orthorhombic Cu2 Nd2 O5 (space group Pbam) was studied in r2SCAN meta-GGA (remark: 4f moments left out), where its net spin moment equals 0.0 Bohr magnetons per atom. tetragonal Ba1 O5 Zn4 (space group I4/mcm) was studied in r2SCAN meta-GGA, where its net spin moment equals 0.0 Bohr magnetons per atom.